Computed values

CsCl-type LaMg, (110)-oriented surface, d_slab = 16.8 Å / PBE+D3(BJ) / work function 3.2 eV
rhombohedral CoFeSi₄ (space group R-3m, #166), substitutional Al on the Fe site (AlFe), on 1 of 4 sublattice sites / DFT-LDA (remark: doubtful: it includes the strain energy of another functional's geometry) / substitution energy 1.5 eV
cubic ordered Mg₀.₇₅Zn₀.₂₅O (space group Pm-3m, #221), substitutional N on the O site (NO) (next to 6 Mg), on 1 of 16 sublattice sites / MACE-MPA-0 (machine-learned potential) / substitution energy 5.1 eV
tin (Sn), (110)-cut slab, ~10 Å thick, outermost Sn replaced by Si / GGA-PBE / work function 4.7 eV
trigonal Bi₂Se (space group P-3m1, #164), (10-10)-oriented surface, d_slab = 3.6 Å / r²SCAN+D3(BJ)-ATM (remark: doubtful: it includes the strain energy of another functional's geometry) / surface energy 0.4 J/m²
monoclinic BaNCSCl (space group P2₁/m, #11), (010)-oriented surface, d_slab = 4.6 Å / PBEsol+D3 / ionization energy 6.4 eV
trigonal Nb₆C₂N (space group P312, #149) / GGA-PBE / volume 14 Å³ per atom
bcc niobium metal, (110)-oriented surface, d_slab = 9.2 Å / SCAN (remark: doubtful: it includes the strain energy of another functional's geometry) / surface energy 2.2 J/m²; vs observed: Nb (Im-3m): mean surface energy = 2.1 J/m² (high temperature, near melting point)